- Cu (copper), (311) facet, 7.5 Å slab: r2SCAN density of states within about 0.2 eV of the Fermi level 0.323 states/eV per atom
- Ni3Sn2Bi2 (C2/m, monoclinic): r2SCAN density of states within about 0.2 eV of the Fermi level 0.416 states/eV per atom
- TaWN2 (Pmc21, orthorhombic): PW91 density of states within about 0.2 eV of the Fermi level 0.411 states/eV per atom
- CdAl4 (R-3m, rhombohedral), (10-11) facet, 10.0 Å slab: PBE density of states within about 0.2 eV of the Fermi level 0.440 states/eV per atom
- geversite (platinum diantimonide), (001) facet, 9.8 Å slab: LDA density of states within about 0.2 eV of the Fermi level 0.382 states/eV per atom
- PtTe (R-3m, rhombohedral): PBE+D3(BJ) density of states within about 0.2 eV of the Fermi level 0.480 states/eV per atom, mean Fermi velocity 8.220 10⁵ m/s
- CuAl2-type CrSb2 (I4/mcm), (101) surface, 10.8 Å film: r2SCAN density of states within about 0.2 eV of the Fermi level 0.563 states/eV per atom, spin polarisation near the Fermi level 5.91 %, largest spin moment on one atom 3.405 μB
- Ru4Cu3Al3 (C2/m, monoclinic): PBEsol density of states within about 0.2 eV of the Fermi level 0.781 states/eV per atom
- RuPd2NiGe2 (P-4m2, tetragonal): LDA density of states within about 0.2 eV of the Fermi level 0.753 states/eV per atom
- CoWP (Pnma, orthorhombic), (010) facet, 3.8 Å slab: PBEsol density of states within about 0.2 eV of the Fermi level 1.055 states/eV per atom
- YCI (C2/m, monoclinic): RPBE density of states within about 0.2 eV of the Fermi level 0.289 states/eV per atom
- IrPd3 (P21/m), (010) surface, 5.8 Å film: PBEsol density of states within about 0.2 eV of the Fermi level 1.889 states/eV per atom
- silver subfluoride (Ag2F) (P-3m1, trigonal): PBE density of states within about 0.2 eV of the Fermi level 0.129 states/eV per atom
- NiZnSe2 (R-3m, rhombohedral), (11-20) facet, 3.6 Å slab: PBE density of states within about 0.2 eV of the Fermi level 1.186 states/eV per atom
- 4H-NbSe2 (P-6m2), sheet, 5 layers: LDA density of states within about 0.2 eV of the Fermi level 0.875 states/eV per atom
- MnP-type platinum silicide: rev-vdW-DF2 density of states within about 0.2 eV of the Fermi level 0.231 states/eV per atom